Calculated properties

With r²SCAN, we obtain for boron at the coincidence-lattice interface of copper (111) with the titanium-terminated (111) face of TiN (one solute per 0.66 nm² of interface, lattice-matched at 4:3 surface cells with a 30° twist, mismatch strain of -2.4% and -2.4% taken up by TiN) (remark: this method missed its lab check; an idealized interface, with no sites tried inside the TiN; the conductor would break within itself first) a change in Griffith work of interfacial separation per solute atom (Rice-Wang, negative if embrittling), solute on the TiN fracture surface of 0.47 eV and a ΔW_sep (solute on the TiN fracture surface) of 0.11 J/m². With PBEsol, we obtain for Mn at the Σ5 (001) twist grain boundary in bcc Mo (one solute atom per 0.99 nm²) (remark: only its sign in r2SCAN was checked against measurements) a solute-induced change in the work of separation per solute atom in the Rice-Wang model, lowest-energy site on either fracture surface (negative = embrittling) of -0.01 eV. Calculations on Sb substituting for Si at the coincidence interface of Pnma NiSi(010) with two sheets of graphene (one solute in every 1.13 nm², 4:21 surface cells coincident, 12.6° twist, graphene lattice strained by 2.4% and 1%) with r2SCAN+rVV10 (remark: the same calculation in r2SCAN missed its lab check; an idealized interface, with no sites tried inside the graphene) yield a change in Griffith work of interfacial separation per solute atom (Rice-Wang, negative if embrittling), solute on the NiSi fracture surface of -0.15 eV and a ΔW_sep (solute on the NiSi fracture surface) of -0.02 J/m². With rev-vdW-DF2, we obtain for Co substituting for Si at the coincidence interface of C54 TiSi₂(001) with two sheets of graphene (solute coverage 1 atom/0.59 nm², coincidence of 1:4 surface cells, twist angle 0.1°, in-plane strain in graphene of -2.8% and -3.4%, axes ordered a < b < c) (remark: the same calculation in r2SCAN missed its lab check; an idealized interface, with no sites tried inside the graphene; the fracture surfaces are metastable) a change in Griffith work of interfacial separation per solute atom (Rice-Wang, negative if embrittling), solute on the TiSi₂ fracture surface of 0.03 eV. Calculations on Zr at the fcc Cu Σ19(331)[11̄0] symmetric tilt grain boundary (1.11 nm² per solute atom) with r²SCAN (remark: only its sign was checked against measurements) yield a change in Griffith work of interfacial separation per solute atom (Rice-Wang, negative if embrittling), solute kept at the site where cleavage finds it of 0.57 eV and a work of separation with solute minus that without, per area (solute not moved to another surface site after cleavage) of 0.08 J/m². Calculations on O segregant at the coincidence interface between Cu(111) and β-Si₃N₄(0001) (one solute per 0.50 nm² of interface, lattice-matched at 9:1 surface cells with a 0° twist, mismatch strain of -0.3% and -0.3% taken up by Si₃N₄) with RPBE (remark: the same calculation in r2SCAN missed its lab check; an idealized interface, with no sites tried inside the Si3N4; the fracture surfaces are metastable; the conductor would break within itself first; includes a transfer of charge that parted faces wouldn't have) yield a change in Griffith work of interfacial separation per solute atom (Rice-Wang, negative if embrittling), solute on the Si₃N₄ fracture surface of 1.47 eV. With PBEsol, we obtain for Nb at the Rh/TaN coincidence phase boundary, (111) plane of Rh against the Ta-terminated (0001) plane of WC-type TaN (one solute per 1.00 nm² of interface, lattice-matched at 16:13 surface cells with a 13.9° twist, mismatch strain of 1.5% and 1.5% taken up by TaN) (remark: the same calculation in r2SCAN missed its lab check; an idealized interface, with no sites tried inside the TaN; the conductor would break within itself first) a solute-induced change in the work of separation per solute atom in the Rice-Wang model, solute on the Rh side after fracture (negative = embrittling) of -0.41 eV. With r2SCAN+rVV10, we obtain for S at the Mo(110)/bilayer graphene coincidence interface (one solute in every 1.12 nm², 16:22 surface cells coincident, 6.2° twist, graphene lattice strained by -0.1% and -2.6%) (remark: the same calculation in r2SCAN missed its lab check; an idealized interface, with no sites tried inside the graphene) a solute-induced change in the work of separation per solute atom in the Rice-Wang model, solute on the Mo side after fracture (negative = embrittling) of -1.91 eV and a ΔW_sep (solute on the Mo fracture surface) of -0.27 J/m². With RPBE, we obtain for Co-for-Si substitution at the (211) twin boundary in C11b MoSi₂ (0.85 nm² per solute atom) (remark: not checked against measurements) a solute-induced change in the work of separation per solute atom in the Rice-Wang model, lowest-energy site on either fracture surface (negative = embrittling) of 1.02 eV. Calculations on Ag at the (112̄2)[11̄00] symmetric tilt grain boundary of hcp Ru (0.95 nm² per solute atom) with RPBE (remark: only its sign in r2SCAN was checked against measurements) yield a solute-induced change in the work of separation per solute atom in the Rice-Wang model, lowest-energy site on either fracture surface (negative = embrittling) of -1.98 eV. Calculations on Si-site Cu at the coincidence heterointerface of CoSi₂(111) (Si termination) with TaN(0001) (WC prototype, N termination) (one solute per 0.86 nm² of interface, lattice-matched at 7:12 surface cells with a 10.9° twist, mismatch strain of -2.2% and -2.2% taken up by TaN) with r²SCAN (remark: this method missed its lab check; an idealized interface, with no sites tried inside the TaN; a lower structure may exist; the clean interface may be only metastable; the conductor would break within itself first; the fracture surfaces are metastable) yield a change in Griffith work of interfacial separation per solute atom (Rice-Wang, negative if embrittling), solute on the CoSi₂ fracture surface of 0.77 eV and a ΔW_sep (solute on the CoSi₂ fracture surface) of 0.14 J/m². With RPBE, we obtain for W on the Mo site at the coincidence interface between tetragonal MoSi₂(110) and Ti-terminated TiN(111) (one solute per 0.71 nm² of interface, lattice-matched at 4:9 surface cells with a 0.1° twist, mismatch strain of 0.9% and 0.6% taken up by TiN) (remark: the same calculation in r2SCAN missed its lab check; an idealized interface, with no sites tried inside the TiN; the conductor would break within itself first) a change in Griffith work of interfacial separation per solute atom (Rice-Wang, negative if embrittling), solute on the TiN fracture surface of 3.76 eV. Calculations on phosphorus at the coincidence-lattice interface between Cu(111) and the Al-terminated (0001) face of wurtzite-structure AlN (one solute per 0.72 nm² of interface, lattice-matched at 13:9 surface cells with a 13.9° twist, mismatch strain of -2.2% and -2.2% taken up by AlN) with PBEsol (remark: the same calculation in r2SCAN missed its lab check; an idealized interface, with no sites tried inside the AlN; the conductor would break within itself first) yield a solute-induced change in the work of separation per solute atom in the Rice-Wang model, solute on the Cu side after fracture (negative = embrittling) of -0.16 eV. Calculations on W at the coincidence boundary between Cu (111) and Ru (0001) (areal solute density 1/0.72 nm⁻², commensurate 13:12 surface cells, θ = 16.1°, ε(Ru) = -2.7%, -2.7%) with RPBE (remark: the same calculation in r2SCAN missed its lab check; an idealized interface, with no sites tried inside the Ru; the conductor would break within itself first) yield a solute-induced change in the work of separation per solute atom in the Rice-Wang model, solute on the Cu side after fracture (negative = embrittling) of 1.26 eV. Calculations on ruthenium at the coincidence-lattice interface between Rh(111) and the N-terminated (0001̄) face of wurtzite-structure AlN (one solute per 0.75 nm² of interface, lattice-matched at 4:3 surface cells with a 30° twist, mismatch strain of -0.1% and -0.1% taken up by AlN) with r²SCAN (remark: this method missed its lab check; an idealized interface, with no sites tried inside the AlN) yield a solute-induced change in the work of separation per solute atom in the Rice-Wang model, solute on the Rh side after fracture (negative = embrittling) of -0.01 eV and a ΔW_sep (solute on the Rh fracture surface) of 0.00 J/m². Calculations on P segregant at the coincidence interface between Mo(110) and β-Si₃N₄(0001) (one solute per 1.05 nm² of interface, lattice-matched at 15:2 surface cells with a 19.5° twist, mismatch strain of 3.6% and 1.5% taken up by Si₃N₄) with r²SCAN (remark: this method missed its lab check; an idealized interface, with no sites tried inside the Si3N4; the fracture surfaces are metastable; may not be fully relaxed; the parted face has a broken bond, near which the guest sits; includes a transfer of charge that parted faces wouldn't have) yield a change in Griffith work of interfacial separation per solute atom (Rice-Wang, negative if embrittling), solute on the Si₃N₄ fracture surface of 0.61 eV. Calculations on interstitial nitrogen (N) at the metastable coincident interface between Ta-terminated WC-type TaN(0001) and Al-terminated θ-CuAl₂(001) (one solute per 1.08 nm² of interface, lattice-matched at 3:15 surface cells with a 15° twist, mismatch strain of 0.1% and -3.7% taken up by TaN) with PBEsol (remark: the same calculation in r2SCAN missed its lab check; an idealized interface, with no sites tried inside the TaN; the clean interface may be only metastable; it's nearly two separate defects in one place; may depend strongly on the coverage; the conductor would break within itself first; the fracture surfaces are metastable) yield a change in Griffith work of interfacial separation per solute atom (Rice-Wang, negative if embrittling), solute on the CuAl₂ fracture surface of 0.38 eV. Calculations on Zr solute at the Σ5(210)[001] STGB in fcc Rh (0.81 nm² per solute atom) with RPBE (remark: only its sign in r2SCAN was checked against measurements) yield a solute-induced change in the work of separation per solute atom in the Rice-Wang model, lowest-energy site on either fracture surface (negative = embrittling) of 0.30 eV. With RPBE, we obtain for silver at the coincidence-lattice interface of iridium (111) with the oxygen-terminated (0001) face of α-quartz SiO₂ (one solute per 0.83 nm² of interface, lattice-matched at 13:4 surface cells with a 13.9° twist, mismatch strain of -0.4% and -0.4% taken up by SiO₂) (remark: the same calculation in r2SCAN missed its lab check; an idealized interface, with no sites tried inside the SiO2; the partner has distorted; the fracture surfaces are metastable; the bare oxygen-rich face may have a lower form) a solute-induced change in the work of separation per solute atom in the Rice-Wang model, solute on the Ir side after fracture (negative = embrittling) of -0.03 eV. With PBEsol, we obtain for niobium at the [11̄0] tilt Σ11 (113) symmetric coincidence-site-lattice grain boundary in FCC Ir (0.86 nm² per solute atom) (remark: only its sign in r2SCAN was checked against measurements) a solute-induced change in the work of separation per solute atom in the Rice-Wang model, lowest-energy site on either fracture surface (negative = embrittling) of 0.08 eV. Calculations on Ti substituting for Cu at the coincidence interface of Al-terminated θ-CuAl2(001) with Ti(0001) (areal solute density 1/1.08 nm⁻², commensurate 3:15 surface cells, θ = 15°, ε(Ti) = 0.1%, -3.6%) with r²SCAN (remark: this method missed its lab check; an idealized interface, with no sites tried inside the Ti; the partner has distorted; the host has moments that may be an artifact; the interface was relaxed in a higher electronic state; may depend strongly on the coverage; the conductor would break within itself first; the fracture surfaces are metastable) yield a solute-induced change in the work of separation per solute atom in the Rice-Wang model, solute on the Ti side after fracture (negative = embrittling) of 1.44 eV and a ΔW_sep (solute on the Ti fracture surface) of 0.21 J/m². With PBEsol, we obtain for N solute at the Σ5(210)[001] STGB in fcc Ag (0.75 nm² per solute atom) (remark: only its sign in r2SCAN was checked against measurements) a solute-induced change in the work of separation per solute atom in the Rice-Wang model, lowest-energy site on either fracture surface (negative = embrittling) of -0.20 eV. With PBEsol, we obtain for Cl in place of Ti at the coincidence-lattice heterointerface of C54 TiSi₂(001) and N-terminated TiN(111) (a single solute atom per 1.38 nm², 7:19 in-plane cell ratio, misoriented by 4.2°, TiN strained -3.1%/-3.6%, shortest axis taken as a and longest as c) (remark: the same calculation in r2SCAN missed its lab check; an idealized interface, with no sites tried inside the TiN; the fracture surfaces are metastable; a lower, rearranged form isn't counted; may depend strongly on the coverage; the conductor would break within itself first) a change in Griffith work of interfacial separation per solute atom (Rice-Wang, negative if embrittling), solute on the TiSi₂ fracture surface of -4.41 eV. Calculations on zirconium at the coherent interface between copper (111) and bilayer hexagonal BN (one solute per 0.66 nm² of interface, lattice-matched at 1:1 surface cells with a 0° twist, mismatch strain of 0.7% and 0.7% taken up by BN) with RPBE+D4 (remark: the same calculation in r2SCAN missed its lab check; an idealized interface, with no sites tried inside the BN; includes a transfer of charge that parted faces wouldn't have) yield a change in Griffith work of interfacial separation per solute atom (Rice-Wang, negative if embrittling), solute on the BN fracture surface of 4.06 eV. Calculations on Mo substituted on the Co sublattice at the Si-terminated CoSi₂(111) ‖ Ru(0001) coincidence interface (areal solute density 1/0.86 nm⁻², commensurate 7:13 surface cells, θ = 5.2°, ε(Ru) = 2%, 2%) with r²SCAN (remark: this method missed its lab check; an idealized interface, with no sites tried inside the Ru; the conductor would break within itself first) yield a solute-induced change in the work of separation per solute atom in the Rice-Wang model, solute on the Ru side after fracture (negative = embrittling) of 1.89 eV and a ΔW_sep (solute on the Ru fracture surface) of 0.35 J/m². Calculations on interstitial F at the B20 CoSi(001)/Ti(0001) coincidence interface (areal solute density 1/1.15 nm⁻², commensurate 6:15 surface cells, θ = 0°, ε(Ti) = 3.4%, -0.5%) with RPBE (remark: the same calculation in r2SCAN missed its lab check; an idealized interface, with no sites tried inside the Ti; the partner has distorted; a lower, rearranged form isn't counted; the interface was relaxed in a higher electronic state; the conductor would break within itself first) yield a change in Griffith work of interfacial separation per solute atom (Rice-Wang, negative if embrittling), solute on the CoSi fracture surface of -0.53 eV. With PBEsol, we obtain for La at the Mo/α-Al₂O₃ coincidence phase boundary, (110) plane of Mo against the Al-terminated (0001) plane of α-Al₂O₃ (one solute per 0.77 nm² of interface, lattice-matched at 11:4 surface cells with a 7.1° twist, mismatch strain of 2.4% and -3.9% taken up by Al₂O₃) (remark: the same calculation in r2SCAN missed its lab check; an idealized interface, with no sites tried inside the Al2O3; the cell's two interfaces act on each other across the thin layer; a lower, rearranged form isn't counted) a solute-induced change in the work of separation per solute atom in the Rice-Wang model, solute on the Mo side after fracture (negative = embrittling) of -1.93 eV. Calculations on substitutional Cl on N sites at the (112̄1) twin boundary of WC-type TaN (0.66 nm² per solute atom) with RPBE (remark: not checked against measurements) yield a solute-induced change in the work of separation per solute atom in the Rice-Wang model, lowest-energy site on either fracture surface (negative = embrittling) of -4.89 eV. Calculations on Sn substituting for Rh at the Σ3 (111)[1-10] symmetric tilt grain boundary in CsCl-type RhAl (one solute atom per 0.61 nm²) with RPBE (remark: not checked against measurements; the fracture surfaces are metastable) yield a change in Griffith work of interfacial separation per solute atom (Rice-Wang, negative if embrittling), solute kept at the site where cleavage finds it of -2.19 eV. Calculations on substitutional B on a Si site at the tetragonal MoSi₂(110)/β-Si₃N₄(0001) coincidence interface (one solute per 0.53 nm² of interface, lattice-matched at 3:1 surface cells with a 29.9° twist, mismatch strain of 3.1% and 2.8% taken up by Si₃N₄) with RPBE (remark: the same calculation in r2SCAN missed its lab check; an idealized interface, with no sites tried inside the Si3N4; the fracture surfaces are metastable; holds only for this coverage, as the guest rebuilds the face; includes a transfer of charge that parted faces wouldn't have) yield a change in Griffith work of interfacial separation per solute atom (Rice-Wang, negative if embrittling), solute on the Si₃N₄ fracture surface of -0.88 eV. Calculations on Re-doped Σ5 (310)[001] symmetric tilt grain boundary of bcc W (0.79 nm² per solute atom) with RPBE (remark: only its sign in r2SCAN was checked against measurements) yield a solute-induced change in the work of separation per solute atom in the Rice-Wang model, lowest-energy site on either fracture surface (negative = embrittling) of 0.07 eV. Calculations on C segregant at the coincidence interface between Ir(111) and β-Si₃N₄(0001) (one solute per 1.60 nm² of interface, lattice-matched at 25:3 surface cells with a 30° twist, mismatch strain of 3.2% and 3.2% taken up by Si₃N₄) with r²SCAN (remark: this method missed its lab check; an idealized interface, with no sites tried inside the Si3N4; may include a gain of the host's own; the fracture surfaces are metastable) yield a solute-induced change in the work of separation per solute atom in the Rice-Wang model, solute on the Ir side after fracture (negative = embrittling) of 0.74 eV and a ΔW_sep (solute on the Ir fracture surface) of 0.07 J/m².